When ZrZn11 (I41/amd) is calculated with r2SCAN meta-GGA, the average volume of zirconium atoms by Bader partitioning is 17.7 Å^3 and the average volume of zinc atoms by Bader partitioning is 14.4 Å^3.
We ran r2SCAN meta-GGA on K3Ag4F12 (Im-3) and found that its DOS at EF is 0.28 per eV per atom.
When K3TlLa2O6 (C2/m) is calculated with r2SCAN meta-GGA, the E(VB) − E(VB−1) is 0.00 eV.
When YMnF5 (C2/c) is calculated with r2SCAN+U, the calculated energy gap is 4.38 eV.
When Tl2HgSnBr4 (C2/m) is calculated with r2SCAN+rVV10, the electron effective mass me* along the b direction is 0.30 m_0, the CB effective mass me* at 13° from the a* direction is 0.32 m_0 and the electron effective mass in a direction tilted 13 degrees from the c axis is 0.39 m_0.
We ran r2SCAN+rVV10 on TlCeZnTe3 (Cmcm) and found that its magnetic moment per atom is 0.00 μB per atom.
We ran r2SCAN meta-GGA on V3Mo2 (R-3m) (remark: metallic, and in good metals electrons carry most of the heat) and found that its electronic thermal conductivity from the Wiedemann–Franz law at 300 K is 53 W m-1 K-1, its K/μ is 3.19, its speed of sound (longitudinal) is 6.27 km/s, its transverse sound velocity is 2.95 km/s, its vm is 3.31 km/s, its Debye temperature (ΘD) is 408 K and its minimum phonon thermal conductivity is 1.2 W m-1 K-1.
We ran r2SCAN meta-GGA on AgP3O9 (C2221) and found that its Ag 4d electron count per atom (filled states) is 9.1, its DOS-weighted average of E − E_VBM over occupied Ag 4d states is -3.15 eV, its P 3p electron count per atom (filled states) is 1.1, its DOS-weighted average of E − E_VBM over occupied P 3p states is -5.88 eV, its O 2p electron count per atom (filled states) is 5.0 and its DOS-weighted average of E − E_VBM over occupied O 2p states is -3.10 eV.
We ran r2SCAN meta-GGA on YNi2Al5 (Immm) and found that its elastic stiffness constant C11 is 197 GPa, its elastic stiffness constant C12 is 74.9 GPa, its elastic stiffness constant C13 is 49.8 GPa, its elastic stiffness constant C22 is 197 GPa, its elastic stiffness constant C23 is 80.5 GPa and its elastic stiffness constant C33 is 187 GPa.
We ran r2SCAN+rVV10 on Rb3AgS2 (R-3c) and found that its average volume of rubidium atoms by Bader partitioning is 30.8 Å^3, its average volume of silver atoms by Bader partitioning is 32.5 Å^3 and its average volume of sulfur atoms by Bader partitioning is 40.5 Å^3.
We ran r2SCAN meta-GGA on Yb2HgO4 (C2/m) and found that its magnetic moment per atom is 0.00 μB per atom.
When K2Cu2USe4 (C2/m) is calculated with HSE06 hybrid DFT, the calculated energy gap is 1.69 eV.
When Rh2GaSi (P4/mmm) is calculated with r2SCAN meta-GGA, the imaginary dielectric function ε2 (interband only) at 3 eV is 13 and the imaginary dielectric function ε2 (interband only) at 5 eV is 8.0.
When Mn2O3F (Amm2) is calculated with r2SCAN+U, the average Mn Bader charge is 1.99 e, the average O Bader charge is -1.08 e and the average F Bader charge is -0.75 e.
We ran r2SCAN+rVV10 on Cs5O2 (C2/c) and found that its Cs 5p electron count per atom (filled states) is 5.9, its Cs 5p-band center vs. EF (occupied states) is -10.03 eV, its O 2p electron count per atom (filled states) is 5.4 and its O 2p-band center vs. EF (occupied states) is -1.57 eV.
We ran r2SCAN shifted to the HSE06 gap + spin-orbit coupling on SrPbGa4O8 (Imm2) and found that its direct-transition absorption onset at α = 1 × 10⁴ cm⁻¹ is 4.42 eV, its calculated energy difference ΔE (absorption onset minus band gap) is 0.02 eV, its direct-transition absorption onset at α = 10 × 10⁴ cm⁻¹ is 4.49 eV, its 589 nm absorption coefficient due to k-conserving transitions is 0.00 per μm and its theoretical maximum power conversion efficiency of a 0.5 μm thick solar cell from direct absorption is 0.0 %.
We ran r2SCAN+U on NiP2O7 (P-1) and found that its E_hull is 178 meV atom⁻¹ and its density ρ is 3.45 g cm⁻³.
We ran r2SCAN meta-GGA on V4W5Mo2 (C2/m) and found that its V 3d projected DOS at the Fermi level (states/eV per V atom) is 0.63, its W 5d projected DOS at the Fermi level (states/eV per W atom) is 0.27 and its Mo 4d projected DOS at the Fermi level (states/eV per Mo atom) is 0.29.
We ran r2SCAN meta-GGA on Mg5Pt2 (Ibam) and found that its DOS at EF is 0.38 per eV per atom.
We ran r2SCAN meta-GGA on Rb3CoRh2Se6 (C2/m) and found that its Se 4p electron count per atom (filled states) is 4.6 and its DOS-weighted average of E − E_VBM over occupied Se 4p states is -2.87 eV.
When Ti2O(PO4)2·H2O (P21) is calculated with r2SCAN meta-GGA, the DOS effective mass md* of the conduction band is 16 m_0, the effective density of states in the conduction band at 300 K is 1.5e+21 cm^-3, the spacing of the two lowest CBs is 0.00 eV, the mh is 3.7 m_0, the density-of-states mass md* for holes is 7.6 m_0 and the NV (300 K) is 5.2e+20 cm^-3.
We ran r2SCAN meta-GGA on BaNiNpS3 (Cmcm) and found that its average volume of barium atoms by Bader partitioning is 25.9 Å^3, its average volume of nickel atoms by Bader partitioning is 13.3 Å^3, its average volume of neptunium atoms by Bader partitioning is 19.1 Å^3 and its average volume of sulfur atoms by Bader partitioning is 26.1 Å^3.
We ran r2SCAN meta-GGA on Sr3Ga2SnSi (Imm2) and found that its hyperbolic bandwidth is 0.43 eV and its mean imaginary dielectric constant ε₂ due to interband transitions at wavelengths of 800 to 2500 nm is 8.4.
When MoNi12Ge3 (P4/mmm) is calculated with r2SCAN meta-GGA, the plasma frequency ωp is 2.37 eV, the rms band velocity at the Fermi level is 2.03 ×10⁵ m/s, the ρ0λ product is 19.4 ×10⁻¹⁶ Ω m², the smallest intraband plasma frequency is 1.43 eV, the largest intraband plasma frequency is 2.72 eV and the resistivity–mean free path product along the best axis is 14.7 ×10⁻¹⁶ Ω m².
We ran r2SCAN meta-GGA on BaPdGa (Pbcm) and found that its average Ba Bader charge is 1.10 e, its average Pd Bader charge is -1.00 e and its average Ga Bader charge is -0.09 e.
We ran r2SCAN shifted to the HSE06 gap on PbBiNpO6 (P42nm) and found that its n⊥c (λ = 589 nm) is 2.35 and its refractive index nc at 589 nm is 2.44.
We ran r2SCAN meta-GGA on Ag8ZnAl2 (C2/m) and found that its plasma frequency ωp is 6.96 eV, its rms band velocity at the Fermi level is 11.1 ×10⁵ m/s, its ρ0λ product is 11.9 ×10⁻¹⁶ Ω m², its smallest intraband plasma frequency is 6.46 eV, its largest intraband plasma frequency is 7.21 eV and its resistivity–mean free path product along the best axis is 11.1 ×10⁻¹⁶ Ω m².
When KFe2Se3 (Cmcm) is calculated with r2SCAN meta-GGA, the magnetic moment per atom is 0.00 μB per atom.
We ran r2SCAN meta-GGA on Cu2Au3Zn4 (Immm) and found that its average volume of copper atoms by Bader partitioning is 11.7 Å^3, its average volume of gold atoms by Bader partitioning is 19.8 Å^3 and its average volume of zinc atoms by Bader partitioning is 12.9 Å^3.
We ran r2SCAN meta-GGA on ScZr2Au (P4mm) and found that its optical absorption per unit volume of a small spherical particle in water between 400 and 700 nm is 17 μm²/μm³ and its optical absorption per unit volume of a small spherical particle in water between 700 and 1350 nm is 4.1 μm²/μm³.
When NiSeO2 (Pm) is calculated with r2SCAN+U, the average Ni Bader charge is 1.20 e, the average Se Bader charge is 0.98 e and the average O Bader charge is -1.09 e.
When CaPt2In3 (Pn-3m) is calculated with r2SCAN meta-GGA, the imaginary dielectric function ε2 (interband only) at 3 eV is 9.4 and the imaginary dielectric function ε2 (interband only) at 5 eV is 4.3.